Computed values

With optB88-vdW, we obtain for Hf2GaSi3 [R-3m] (on the lattice of Hf2GaAl3) a N(E) within ~0.2 eV of EF of 0.581 states/eV per atom.
Calculations on CsNaCd₂Sb₂ [P3̄m1] with PBEsol yield a N(E) within ~0.2 eV of EF of 0.068 states/eV per atom, a Voigt–Reuss–Hill shear modulus of 15.80 GPa, a Young's modulus E in the Hill approximation of 39.53 GPa, a stiffness matrix element C11 of 68.51 GPa, a stiffness matrix element C12 of 22.19 GPa and a stiffness matrix element C13 of 12.95 GPa.